DFT (PBEsol) run on FNa2O2Rh [#164] finished: electron effective mass = 1.37 m0
DFT (PBEsol) run on GeNiO3 [#148] finished: electron effective mass = 1.34 m0
r2SCAN+D3(BJ) run on Ba2S5Sb2 [#14] finished: electron effective mass = 0.59 m0
DFT (PBEsol) run on Sr2ScNbO6 [Fm-3m] finished: electron effective mass = 0.57 m0